First-principles data

MPB, on r2SCAN with the gap of HSE06 run on orthorhombic N3NaSi2 [Cmc2_1, no. 36] finished: smallest centre-to-centre separation of a waveguide pair at λ = 633 nm = 1189 nm